{"compound": "tetragonal MnSnO4", "space_group": "I41md, No. 109", "method": "r2SCAN+U", "E_form [eV atom⁻¹]": -1.8}
{"compound": "tetragonal LaBeAs2", "space_group": "P4/nmm, No. 129", "method": "r2SCAN meta-GGA", "E_form [eV atom⁻¹]": -0.9}
{"compound": "orthorhombic Hf2TiO5", "space_group": "Cmcm, No. 63", "system": "spin polarisation off", "method": "r2SCAN+U", "E_form [eV atom⁻¹]": -3.4}
{"compound": "tetragonal NiSe4", "space_group": "I4/mmm, No. 139", "method": "r2SCAN+rVV10", "E_form [eV atom⁻¹]": 0.1}